Computed values

| Compound | Symmetry | System | Theory | Remark | Result |
|---|---|---|---|---|---|
| CsZr4Ga2Sn2 | Cmmm | (010) surface | r2SCAN | - | surface energy γ 0.3 J m-2 |
| Ca4Y7Bi4NbS8(01-11) surface | P3m1 | - | r2SCAN | on the Ca2Y3Bi2S4 side of (01−11), with the saddle 0.02 eV below the gas | r2SCAN activation energy for H2 dissociation from the gas phase 0 eV |